[r2SCAN] C1 In1 Sc2 V1 (space group P4/mmm): interband ε2 (0.5 eV) = 13, interband ε2 (0.75 eV) = 16, interband ε2 (1 eV) = 18, interband ε2 (1.25 eV) = 23, interband ε2 (1.5 eV) = 22, interband ε2 (2 eV) = 18
[r2SCAN] V2RuIr5 (space group Pbam): interband ε2 (0.5 eV) = 67, interband ε2 (0.75 eV) = 48, interband ε2 (1 eV) = 73, interband ε2 (1.25 eV) = 70, interband ε2 (1.5 eV) = 64, interband ε2 (2 eV) = 43
[r2SCAN] C1 N1 Nb4 Sn2 (space group P3̄m1): interband ε2 (3 eV) = 14, interband ε2 (5 eV) = 12
[r2SCAN] Ag1 Au1 Pd2 (space group Imma): interband ε2 (3 eV) = 11, interband ε2 (5 eV) = 4.8
[r2SCAN] Al2 Mn1 Ti1 (space group Cmcm): interband ε2 (0.5 eV) = 30, interband ε2 (0.75 eV) = 32, interband ε2 (1 eV) = 37, interband ε2 (1.25 eV) = 32, interband ε2 (1.5 eV) = 30, interband ε2 (2 eV) = 21
[r2SCAN] SrMg3Au2 (space group P6/mmm): interband ε2 (3 eV) = 3.4, interband ε2 (5 eV) = 3.4
[r2SCAN] Cu1 Hf1 Pt6 (space group P4/mmm): interband ε2 (0.5 eV) = 45, interband ε2 (0.75 eV) = 45, interband ε2 (1 eV) = 41, interband ε2 (1.25 eV) = 31, interband ε2 (1.5 eV) = 25, interband ε2 (2 eV) = 27
[r2SCAN] Au1 La2 Ni1 (space group Pmc2₁): interband ε2 (3 eV) = 11, interband ε2 (5 eV) = 5.2